r2SCAN meta-GGA run on Be2Zr (P6/mmm) finished: volume = 13.7 Å³ per atom
LAK run on ordered KMgP0.5As0.5 (P4mm) (remark: doubtful) finished: hole eff. mass (directional harmonic avg.) = 0.767 m_0
r2SCAN meta-GGA run on SrClBr (P4/nmm) finished: lattice parameter a = 5.100 Å, unit-cell edge length c = 7.196 Å, ρ_calc = 3.601 g/cm³, mean nearest-neighbor separation = 3.103 Å
r2SCAN meta-GGA run on YIn3O6 (R3) finished: low-frequency dielectric constant = 12.9
DFT-LDA run on LiSrSb (P4/nmm) finished: c33 = 53.27 GPa, c44 = 27.27 GPa, Poisson's ratio νH in the Hill approximation = 0.217, longitudinal sound velocity vl (polycrystalline) = 4.058 km s⁻¹, shear sound speed (polycrystalline) = 2.439 km s⁻¹, θD from elastic constants = 271.1 K
BEEF-vdW run on KrH2 (P4_2/mnm) finished: average electron effective mass = 0.82 m_0
BEEF-vdW run on SrPtAuZn (R3m) finished: volume = 23.6 Å³ per atom
r2SCAN+SOC run on ZnSnBi2 (I-42d) finished: enthalpy of formation = 0.06 eV per atom
HSE06 hybrid DFT run on MgZn4SSe4 (I-4m2), +2% uniaxial strain along [001] finished: average lateral strain = -0.732 %
HSE06 hybrid DFT run on ordered BaMg1.5Cd0.5Sb2 (C222) finished: bulk modulus = 36 GPa
r2SCAN meta-GGA run on K2NbAsO6 (Fm-3m) finished: average electron effective mass = 0.34 m_0
HSE03 run on ordered Ge1.5Sn1.5C (R3m) finished: computed band gap = 0.00 eV